First-principles data

When gaseous SiMe2(SiMe3) (name: dimethyl(trimethylsilyl)silicon) is calculated with G0W0@ωB97X-D3(BJ)//ωB97X-D3(BJ) (remark: not checked against measurements), the binding energy of occupied level 13 (counted from the highest, with levels of like energy grouped) is 22.0 eV, the binding energy of occupied level 14 (counted from the highest, with levels of like energy grouped) is 22.6 eV and the binding energy of occupied level 15 (counted from the highest, with levels of like energy grouped) is 22.9 eV.
When gaseous Mo(CNMe) (name: (methyl isocyanide)molybdenum) is calculated with G0W0@ωB97X-D3(BJ)//ωB97X-D3(BJ) (remark: not checked against measurements; a ground state's spin is unsure), the binding energy of occupied level 13 (counted from the highest, with levels of like energy grouped) is 27.9 eV.
When gaseous Si(nBu)F3 (name: butyltrifluorosilane) is calculated with G0W0@ωB97X-D3(BJ)//ωB97X-D3(BJ), the binding energy of occupied level 13 (counted from the highest, with levels of like energy grouped) is 17.3 eV, the binding energy of occupied level 14 (counted from the highest, with levels of like energy grouped) is 18.1 eV, the binding energy of occupied level 15 (counted from the highest, with levels of like energy grouped) is 19.9 eV and the binding energy of occupied level 16 (counted from the highest, with levels of like energy grouped) is 19.9 eV.
We ran G0W0@ωB97X-D3(BJ)//ωB97X-D3(BJ) on gaseous TaF5(NHMe2) (name: (dimethylamine)pentafluorotantalum) (remark: not checked against measurements) and found that its binding energy of occupied level 13 (counted from the highest, with levels of like energy grouped) is 17.0 eV, its binding energy of occupied level 14 (counted from the highest, with levels of like energy grouped) is 17.6 eV, its binding energy of occupied level 15 (counted from the highest, with levels of like energy grouped) is 18.5 eV, its binding energy of occupied level 16 (counted from the highest, with levels of like energy grouped) is 22.6 eV, its binding energy of occupied level 17 (counted from the highest, with levels of like energy grouped) is 24.3 eV and its binding energy of occupied level 18 (counted from the highest, with levels of like energy grouped) is 30.1 eV.
We ran G0W0@ωB97X-D3(BJ)//ωB97X-D3(BJ) on gaseous P(tBu)Cl2 (name: (tert-butyl)dichlorophosphine) and found that its binding energy of occupied level 13 (counted from the highest, with levels of like energy grouped) is 17.8 eV.
When gaseous HfCl3(OSiMe3) (name: trichloro(trimethylsiloxo)hafnium) is calculated with G0W0@ωB97X-D3(BJ)//ωB97X-D3(BJ) (remark: not checked against measurements), the binding energy of occupied level 13 (counted from the highest, with levels of like energy grouped) is 17.1 eV, the binding energy of occupied level 14 (counted from the highest, with levels of like energy grouped) is 22.5 eV, the binding energy of occupied level 15 (counted from the highest, with levels of like energy grouped) is 23.3 eV, the binding energy of occupied level 16 (counted from the highest, with levels of like energy grouped) is 24.6 eV and the binding energy of occupied level 17 (counted from the highest, with levels of like energy grouped) is 29.8 eV.
We ran G0W0@ωB97X-D3(BJ)//ωB97X-D3(BJ) on gaseous WOF4(AsH3) (name: (arsine)tetrafluorooxotungsten) (remark: not checked against measurements) and found that its binding energy of occupied level 13 (counted from the highest, with levels of like energy grouped) is 22.0 eV, its binding energy of occupied level 14 (counted from the highest, with levels of like energy grouped) is 29.4 eV, its binding energy of occupied level 15 (counted from the highest, with levels of like energy grouped) is 36.5 eV and its binding energy of occupied level 16 (counted from the highest, with levels of like energy grouped) is 37.1 eV.
When gaseous i-C3F7OCH3 (name: heptafluoroisopropyl methyl ether) is calculated with G0W0@ωB97X-D3(BJ)//ωB97X-D3(BJ), the binding energy of occupied level 13 (counted from the highest, with levels of like energy grouped) is 17.7 eV, the binding energy of occupied level 14 (counted from the highest, with levels of like energy grouped) is 18.9 eV and the binding energy of occupied level 15 (counted from the highest, with levels of like energy grouped) is 20.0 eV.
When gaseous HfCl(NMe2)3 (name: chlorotris(dimethylamido)hafnium) is calculated with G0W0@ωB97X-D3(BJ)//ωB97X-D3(BJ) (remark: not checked against measurements), the binding energy of occupied level 13 (counted from the highest, with levels of like energy grouped) is 23.3 eV and the binding energy of occupied level 14 (counted from the highest, with levels of like energy grouped) is 27.1 eV.
When gaseous Ir(EtCp)(cod) (name: (1,5-cyclooctadiene)(ethylcyclopentadienyl)iridium) is calculated with G0W0@ωB97X-D3(BJ)//ωB97X-D3(BJ) (remark: not checked against measurements), the binding energy of occupied level 13 (counted from the highest, with levels of like energy grouped) is 13.2 eV, the binding energy of occupied level 14 (counted from the highest, with levels of like energy grouped) is 13.8 eV, the binding energy of occupied level 15 (counted from the highest, with levels of like energy grouped) is 14.1 eV, the binding energy of occupied level 16 (counted from the highest, with levels of like energy grouped) is 14.6 eV, the binding energy of occupied level 17 (counted from the highest, with levels of like energy grouped) is 15.3 eV and the binding energy of occupied level 18 (counted from the highest, with levels of like energy grouped) is 16.1 eV.
When gaseous Mo(NtBu)(NMe2)2 (name: (tert-butylimido)bis(dimethylamido)molybdenum) is calculated with G0W0@ωB97X-D3(BJ)//ωB97X-D3(BJ) (remark: not checked against measurements; a ground state's spin is unsure), the binding energy of occupied level 13 (counted from the highest, with levels of like energy grouped) is 13.8 eV, the binding energy of occupied level 14 (counted from the highest, with levels of like energy grouped) is 15.0 eV, the binding energy of occupied level 15 (counted from the highest, with levels of like energy grouped) is 15.1 eV, the binding energy of occupied level 16 (counted from the highest, with levels of like energy grouped) is 15.4 eV, the binding energy of occupied level 17 (counted from the highest, with levels of like energy grouped) is 15.5 eV and the binding energy of occupied level 18 (counted from the highest, with levels of like energy grouped) is 16.1 eV.
We ran G0W0@ωB97X-D3(BJ)//ωB97X-D3(BJ) on gaseous SiFClBr (name: bromochlorofluorosilyl radical) (remark: not checked against measurements) and found that its binding energy of occupied level 13 (counted from the highest, with levels of like energy grouped) is 26.2 eV and its binding energy of occupied level 14 (counted from the highest, with levels of like energy grouped) is 37.8 eV.